First-principles data

crystal  case  theory  remark  result
otherwise clean AlN(10-10)  reaction Ga(C2H5)3(g) + NH2* → NH(Ga(C2H5)2)* + C2H6(g) (exchange with a surface group; the two bonds swap partners) at a surface Al atom, a neighbouring N bears H, 1.23 nm² cell  transition-state theory on HSE06-D3(BJ)//r2SCAN+rVV10  not checked against measurements; crowded by its periodic images  log₁₀ of the first-order rate constant for reaction from the adsorbed state, in s⁻¹, at 1100 °C 6.8; log₁₀ of the first-order rate constant for reaction from the adsorbed state, in s⁻¹, at 1350 °C 7.8; log₁₀ of the first-order rate constant for reaction from the adsorbed state, in s⁻¹, at 1600 °C 8.5
α-cristobalite SiO2(101) with 4.9 single silanols per nm²  reaction O-SiH2(SiH3)* + O3 → O-SiH(SiH3)(OOOH)* (oxidant's insertion; following O-H* + Si3H8 → O-SiH2(SiH3)* + SiH4; the grafted Si is bonded to one O of the surface), 1.63 nm² cell  transition-state theory on rev-vdW-DF2//r2SCAN+rVV10  not checked against measurements; one determinant describes ozone poorly  log₁₀ of the first-order rate constant for reaction from the adsorbed state, in s⁻¹, at 300 °C 11.4; log₁₀ of the first-order rate constant for reaction from the adsorbed state, in s⁻¹, at 400 °C 11.5
otherwise H-saturated Ge(110)  reaction SiH2CH3* + H* → SiH2* + CH4(g) (elimination from an adsorbed fragment; the group's CH3 leaves with the other site's H) at two bonded surface atoms (Ge-SiH2CH3 and Ge-H), 1.36 nm² cell  transition-state theory on rev-vdW-DF2//r2SCAN+rVV10  not checked against measurements  log10(k/s⁻¹) from the start of the reaction path at 300 °C -6.9; log10(k/s⁻¹) from the start of the reaction path at 400 °C -3.9; log10(k/s⁻¹) from the start of the reaction path at 500 °C -1.7
amorphous Si3N4 with 4.3 NH2 and 4.3 NH per nm²  etch step (*N)3Si(NH2) + HF(g) + HF(g) → (*N)2SiF(NH2) + *NH + HF(g) (HF breaking the Si-N back bond, with a second HF as the proton's relay), at a site where one Si atom starts bonded to N at 1.73, N at 1.73, N at 1.79, N at 1.79 Å, 1.16 nm² cell  transition-state theory on rev-vdW-DF2//r2SCAN+rVV10  r2SCAN+rVV10 missed its lab check on barriers; a higher saddle may lie on the way; its edge-sharing tetrahedra may be unusually reactive; one patch of a glass that a learned potential made; one site of one small amorphous model; the saddle may be that of another motion; the surface is metastable, as it has a lower form; this method's largest rise lies between other states  log10 of the first-order rate constant in s⁻¹ for reaction of the adsorbed reactant at 25 °C -0.5; log10 of the first-order rate constant in s⁻¹ for reaction of the adsorbed reactant at 250 °C 5.1; log10 of the first-order rate constant in s⁻¹ for reaction of the adsorbed reactant at 600 °C 8.1
clean Si(001)-2×1 at an in-plane strain of +1.5%  reaction Bi (second layer) + Si (top layer) → Bi (top layer) + Si (second layer) (direct exchange between the top two layers; the two bonded atoms swap places directly, with no adatom or vacancy to help), 2.44 nm² cell  transition-state theory on HSE06-D3(BJ)//r2SCAN+rVV10  not checked against measurements; a bare dimer is flat rather than buckled in some state; its electronic state is in doubt; on this stretched face a flat dimer may be lower  decadic logarithm of the kinetic constant in 1/s for an intermediate crossing the barrier at 400 °C 6.1; decadic logarithm of the kinetic constant in 1/s for an intermediate crossing the barrier at 600 °C 7.7; decadic logarithm of the kinetic constant in 1/s for an intermediate crossing the barrier at 800 °C 8.7; decadic logarithm of the kinetic constant in 1/s for an intermediate crossing the barrier at 1000 °C 9.4
uncovered Cu(111) surface  reaction F* + SiMe3* → SiMe3F (ligand's removal by a reducing agent's fragment; following SiMe3F → SiMe3* + F*; the grafted Si is bonded to three Cu of the surface), 0.88 nm² cell  transition-state theory on r2SCAN+rVV10  not checked against measurements  lg(k/s⁻¹) at 100 °C 2.8; lg(k/s⁻¹) at 200 °C 5.0; lg(k/s⁻¹) at 300 °C 6.4; lg(k/s⁻¹) at 400 °C 7.5
GaN(10-10), otherwise clean, with a single Si in the closest top site of the same kind not bonded to the site  reaction CH3* + H* → CH4(g) (recombinative desorption) at two bonded surface atoms (Ga-CH3 and N-H), 1.32 nm² cell  transition-state theory on HSE06-D3(BJ)//r2SCAN+rVV10  r2SCAN+rVV10 missed its lab check on barriers  lg(k/s⁻¹) at 700 °C 1.2; lg(k/s⁻¹) at 900 °C 3.2; lg(k/s⁻¹) at 1100 °C 4.7
Si0.5Ge0.5(100)-(2×1) slab with every dimer atom bonded to a single Cl  etch step (*Si)GeCl3 + Cl(g) → *Si• + GeCl4(g) (Cl• breaking the last Ge-Si back bond, from the Ge side; once the site has reacted with 2 Cl2), at a site where one Ge atom starts bonded to Cl at 2.17, Cl at 2.18, Cl at 2.19, Si at 2.53 Å, 1.22 nm² cell  transition-state theory on HSE06-D3(BJ)//r2SCAN+rVV10 with a ωB97M-V cluster correction  r2SCAN+rVV10 missed its lab check on barriers; a lower path may exist; includes the strain of a crowded layer; one random arrangement of the alloy; semilocal DFT tends to lower or remove radicals' barriers  log10 of the first-order rate constant in s⁻¹ for reaction of the adsorbed reactant at 25 °C 3.0; log10 of the first-order rate constant in s⁻¹ for reaction of the adsorbed reactant at 250 °C 7.0
hydroxylated bixbyite In2O3(111) surface with a bridging OH density of 3.4 nm⁻²  reaction O-InMe2* + OH → O-InMe(OH)* + Me (ligand's substitution by a radical; following O-H* + InMe3 → O-InMe2* + CH4; the grafted In is bonded to one O and one OH of the surface), 1.78 nm² cell  transition-state theory on rev-vdW-DF2//r2SCAN+rVV10  not checked against measurements; a barrierless path may exist; a lower path may exist; the surface has already gained unpaired spins  log₁₀ of the first-order rate constant for reaction from the adsorbed state, in s⁻¹, at 100 °C 11.8; log₁₀ of the first-order rate constant for reaction from the adsorbed state, in s⁻¹, at 200 °C 12.0; log₁₀ of the first-order rate constant for reaction from the adsorbed state, in s⁻¹, at 300 °C 12.2; log₁₀ of the first-order rate constant for reaction from the adsorbed state, in s⁻¹, at 400 °C 12.2
otherwise bare InP(110)  reaction AsH2* → AsH* + H* (decomposition of an adsorbed fragment; the group's H moves to a surface P atom that is three or more bonds from its site) at two bonded surface atoms (In-AsH2 and P-H), 1.47 nm² cell  transition-state theory on RPBE//r2SCAN+rVV10  r2SCAN+rVV10 missed its lab check on barriers  lg(k/s⁻¹) at 400 °C 2.9; lg(k/s⁻¹) at 550 °C 4.6; lg(k/s⁻¹) at 700 °C 5.7
bare amorphous InGaZnO4  reaction SiCl4 → SiCl3* + Cl* (dissociative adsorption), 1.16 nm² cell  transition-state theory on HSE06-D3(BJ)//r2SCAN+rVV10  r2SCAN+rVV10 missed its lab check on barriers; one patch of a glass that a learned potential made  log10 of the first-order rate constant in s⁻¹ for barrier crossing from the adsorbed state at 100 °C 8.6; log10 of the first-order rate constant in s⁻¹ for barrier crossing from the adsorbed state at 200 °C 9.4; log10 of the first-order rate constant in s⁻¹ for barrier crossing from the adsorbed state at 300 °C 9.8; log10 of the first-order rate constant in s⁻¹ for barrier crossing from the adsorbed state at 400 °C 10.2
otherwise H-saturated Si(110)  reaction Cl* + H* → HCl(g) (recombinative desorption) at two top atoms that face each other across a trough (Si-Cl and Si-H), 1.25 nm² cell  transition-state theory on r2SCAN+rVV10  this method missed its lab check on barriers; the products lie above the transition state  lg(k/s⁻¹) at 400 °C -7.5; lg(k/s⁻¹) at 600 °C -2.5; lg(k/s⁻¹) at 800 °C 0.6; lg(k/s⁻¹) at 1000 °C 2.8
Cl-treated α-Al2O3(0001) with 5.1 terminal Cl and 5.1 μ-OH per nm²  reaction O-H* + Ti(OiPr)4 → O-Ti(OiPr)3* + iPrOH (first ligand exchange), 1.37 nm² cell  transition-state theory on rev-vdW-DF2//r2SCAN+rVV10  r2SCAN+rVV10 missed its lab check on barriers; a higher saddle may lie on the way; a lower path may exist; the saddle covers only a later part of the step  decadic logarithm of the kinetic constant in 1/s for an intermediate crossing the barrier at 100 °C -32.2; decadic logarithm of the kinetic constant in 1/s for an intermediate crossing the barrier at 200 °C -22.5; decadic logarithm of the kinetic constant in 1/s for an intermediate crossing the barrier at 300 °C -16.2; decadic logarithm of the kinetic constant in 1/s for an intermediate crossing the barrier at 400 °C -11.8
hydroxylated anatase TiO2(001) with 4.7 terminal OH/nm²  reaction O-H* + O-TiF3* → (O)2TiF2* + HF (later ligand exchange; following O-H* + TiF4 → O-TiF3* + HF; the grafted Ti is bonded to one O and one OH of the surface), 1.28 nm² cell  transition-state theory on r2SCAN+rVV10  this method missed its lab check on barriers; the products lie above the transition state  lg(k/s⁻¹) at 100 °C 5.0; lg(k/s⁻¹) at 200 °C 6.7; lg(k/s⁻¹) at 300 °C 7.8; lg(k/s⁻¹) at 400 °C 8.6
(2×2) N-adatom reconstruction of InN(0001) (otherwise H-covered)  reaction C2H5* + H* → C2H6(g) (recombinative desorption) at an adatom and the nearest rest atom (N-C2H5 and In-H), 1.30 nm² cell  transition-state theory on r2SCAN+rVV10  this method missed its lab check on barriers  lg(k/s⁻¹) at 400 °C -14.1; lg(k/s⁻¹) at 550 °C -8.9; lg(k/s⁻¹) at 700 °C -5.3
fluorinated wz-ZnO(10-10), 11.9 F nm⁻²  ligand transfer F* + SiBr(CH3)3 → Br* + SiF(CH3)3, which hands Br to a top Zn atom (originally bonded to 4 F and 1 O), 1.34 nm² cell  transition-state theory on r2SCAN+rVV10  this method missed its lab check on barriers; the barrier may be largely the molecule's release from another site; the surface is metastable, as it has a lower form  log10 of the first-order rate constant in s⁻¹ for reaction of the adsorbed reactant at 150 °C 6.0; log10 of the first-order rate constant in s⁻¹ for reaction of the adsorbed reactant at 250 °C 7.2; log10 of the first-order rate constant in s⁻¹ for reaction of the adsorbed reactant at 350 °C 8.1
otherwise bare InAs(110)  reaction CH3* → CH2* + H* (decomposition of an adsorbed fragment; the group's H moves to a surface As atom that is bonded to its site, and its C atom bonds to a surface In atom that is two bonds from its site) at two bonded surface atoms (In-CH3 and As-H), 1.57 nm² cell  transition-state theory on ωB97M-V//r2SCAN+rVV10  r2SCAN+rVV10 missed its lab check on barriers  lg(k/s⁻¹) at 400 °C -14.1; lg(k/s⁻¹) at 550 °C -9.2; lg(k/s⁻¹) at 700 °C -5.7
clean (110) surface of GaP  etch step HF(g) → F (on 1 Ga) + H (on 1 P) (HF splitting its H-F bond, starting over Ga and P), 1.25 nm² cell  transition-state theory on HSE06-D3(BJ)//r2SCAN+rVV10  not checked against measurements  log10 of the first-order rate constant in s⁻¹ for reaction of the adsorbed reactant at 25 °C 10.1; log10 of the first-order rate constant in s⁻¹ for reaction of the adsorbed reactant at 250 °C 11.1; log10 of the first-order rate constant in s⁻¹ for reaction of the adsorbed reactant at 600 °C 11.7
GaAs(110) passivated by one OH on each outermost Ga and one H on each outermost As  etch step *Ga + *OH + HF(g) + NH3(g) → *Ga-F + H2O(g) + NH3(g) (HF turning OH into H2O, with NH3 as the proton's relay), 1.35 nm² cell  transition-state theory on RPBE//r2SCAN+rVV10  not checked against measurements; a lower path may exist; the surface is metastable, as it has a lower form  log10 of the first-order rate constant in s⁻¹ for reaction of the adsorbed reactant at 25 °C 4.1; log10 of the first-order rate constant in s⁻¹ for reaction of the adsorbed reactant at 250 °C 7.4; log10 of the first-order rate constant in s⁻¹ for reaction of the adsorbed reactant at 600 °C 9.2
bare monoclinic HfO2(-111)  reaction ZnEt2 → ZnEt* + Et* (dissociative adsorption), 1.31 nm² cell  transition-state theory on rev-vdW-DF2//r2SCAN+rVV10  r2SCAN+rVV10 missed its lab check on barriers; a higher saddle may lie on the way; a lower path may exist  log10 of the first-order rate constant in s⁻¹ for barrier crossing from the adsorbed state at 100 °C 3.7; log10 of the first-order rate constant in s⁻¹ for barrier crossing from the adsorbed state at 200 °C 5.5; log10 of the first-order rate constant in s⁻¹ for barrier crossing from the adsorbed state at 300 °C 6.7; log10 of the first-order rate constant in s⁻¹ for barrier crossing from the adsorbed state at 400 °C 7.6
4H-SiC(0001), with one H on each top Si atom  etch step (*C)2Si(OH)2 + H2O(g) + H2O(g) → (*C)Si(OH)3 + *CH + H2O(g) (H2O breaking the Si-C back bond, with a second H2O as the proton's relay; once the site has reacted with 1 H2O), 0.98 nm² cell  transition-state theory on HSE06-D3(BJ)//r2SCAN+rVV10  r2SCAN+rVV10 missed its lab check on barriers; a higher saddle may lie on the way; on the hexagonally stacked one of this polytype's two terraces  base-10 logarithm of the first-order rate constant in s⁻¹ for reaction of the adsorbed reactant at 25 °C -37.0; base-10 logarithm of the first-order rate constant in s⁻¹ for reaction of the adsorbed reactant at 250 °C -16.7; base-10 logarithm of the first-order rate constant in s⁻¹ for reaction of the adsorbed reactant at 600 °C -6.0
tungsten (110) surface with half a monolayer of oxygen adsorbed in three-fold hollows in a (2×1) pattern  reaction MeOH → OMe* + H* (dissociative adsorption), 1.13 nm² cell  transition-state theory on r2SCAN+rVV10  this method missed its lab check on barriers  log₁₀ of the first-order rate constant for reaction from the adsorbed state, in s⁻¹, at 100 °C 9.3; log₁₀ of the first-order rate constant for reaction from the adsorbed state, in s⁻¹, at 200 °C 10.1; log₁₀ of the first-order rate constant for reaction from the adsorbed state, in s⁻¹, at 300 °C 10.6; log₁₀ of the first-order rate constant for reaction from the adsorbed state, in s⁻¹, at 400 °C 11.0